DFT results

Formula; System; Method; Remark; Result
loss of one H atom from adsorbed CCHCHCHCHCC to the Mo(110) surface, leaving CCHCHCCHCC* and H*; -; harmonic transition-state theory on r2SCAN+rVV10//rev-vdW-DF2; the same calculation in rev-vdW-DF2 missed its lab check on barriers; "log10 of the forward rate coefficient in s⁻¹ at 200 °C 8.2; log10 of the forward rate coefficient in s⁻¹ at 300 °C 9.1; log10 of the forward rate coefficient in s⁻¹ at 400 °C 9.8; log10 of the reverse rate constant in s⁻¹ at 300 °C, per site at unit coverages 5.0"
reaction Ru(acac)3* → Ru(acac)2* + acac* on Ru(0001) precovered with 3.8 NH per nm²; 1.59 nm² cell, acac: acetylacetonate; harmonic transition-state theory on r2SCAN+rVV10//rev-vdW-DF2; "the same calculation in rev-vdW-DF2 missed its lab check on clean surfaces' barriers; the barrier may be too high, as the path starts above the reactants' lowest state; DFT didn't follow the whole path; may be too fast, as any rise to the separated fragments isn't counted"; "log10 of the forward rate coefficient in s⁻¹ at 200 °C 6.2; log10 of the forward rate coefficient in s⁻¹ at 300 °C 7.3; log10 of the forward rate coefficient in s⁻¹ at 400 °C 8.0"
CH2CC + O → CHCC + OH reaction with all species adsorbed on Rh(211); -; harmonic transition-state theory on RPBE//rev-vdW-DF2; -; "common logarithm of the rate constant of the forward reaction in s⁻¹ per site, at 200 °C and unit coverages -2.0; common logarithm of the rate constant of the forward reaction in s⁻¹ per site, at 300 °C and unit coverages 0.6; common logarithm of the rate constant of the forward reaction in s⁻¹ per site, at 400 °C and unit coverages 2.5; log10 of the reverse rate constant in s⁻¹ at 300 °C, per site at unit coverages 2.0"